Calculated properties

Calculations on orthorhombic NiTiSi [Pnma] with LDA yield a density of electronic states g(E) within roughly 0.4 eV on either side of the Fermi level of 0.554 states/eV per atom.
With PBEsol, we obtain for a (010)-oriented film of Au$_5$Sc (about 8 Å thick) a lattice constant a of 5.812 angstrom, a cell length b of 9.202 angstrom, an average nearest-neighbor distance of 2.827 angstrom and a vertical distance between the top and bottom atoms of 6.029 angstrom.
With LDA, we obtain for the point defect Ta$_{Mo}$ (site 2 of 2) in MoTiC [R3m] (1 in 8) a density of electronic states g(E) within roughly 0.4 eV on either side of the Fermi level of 0.787 states/eV per atom.
With HSE06, we obtain for PtNi$_3$Ti$_4$Ge$_4$ [P$\bar{4}$3m] a D$_{calc}$ of 7.671 g/cm^3, an average nearest-neighbor distance of 2.450 angstrom, a lattice constant a of 5.695 angstrom, a mean Pt–neighbor distance (8 nearest neighbors) of 2.533 angstrom and a mean Ni–neighbor distance (8 nearest neighbors) of 2.444 angstrom.